HSE06 predicts that an N atom (bonded to 1 F at 1.40 Å and 2 Si at 1.73 Å; bonded to the added F; 1.9 Å into the amorphous SiO2 from the interface) at an N dangling bond (backed by two Si) with added F (charge 0; 2.1 Å into the amorphous SiO2 from the interface) in a stack of nitrided SiO2/Si(001) (remark: one small model of the interface) has a net charge on N from ground-state IAO population analysis of -0.61 e.
HSE06 predicts that an added N atom (bonded to 1 Si at 1.63 Å, 1 Hf at 2.05 Å and 1 Zr at 2.06 Å; 0.3 Å into the orthorhombic Hf0.5Zr0.5O2 from the interface) at an O vacancy with added N (charge -1; 0.3 Å into the orthorhombic Hf0.5Zr0.5O2 from the interface) in a stack of orthorhombic Hf0.5Zr0.5O2(100)/amorphous SiO2 stack (remark: one small model of the interface; the alloy is an ordered stand-in) has a net charge on N from ground-state IAO population analysis of -1.01 e.